trigonal CoNiCu₂ (P3m1, no. 156) by DFT-r2SCAN (remark: without LO-TO splitting) → ω_max(Γ) 284 cm^-1
orthorhombic Zr₂TiN (Immm, no. 71) by PET-OMAD-S (machine-learned potential) (remark: without LO-TO splitting) → ω_max(Γ) 649 cm^-1
monoclinic HgZn₃SSe₃ (Cm, no. 8) by PET-MAD-S 1.6 (machine-learned potential) (remark: without LO-TO splitting) → ω_max(Γ) 289 cm^-1
tetragonal V₄Mo₄Cr (I4/mmm, no. 139) by MACE-MPA-0 (machine-learned potential) (remark: without LO-TO splitting) → ω_max(Γ) 304 cm^-1